Ti substituting for Sc at the Σ11 (113)[1-10] symmetric tilt grain boundary in L12 Al3Sc, 0.9 solute atoms per nm² by DFT-r2SCAN -> d_min(Ti-Al) 2.72 Å, d_min(Ti-Sc) 2.94 Å, Q_Bader of solute Ti 0.78 e, extra boundary-normal displacement of the grains compared with the clean boundary (positive = expansion) -0.03 Å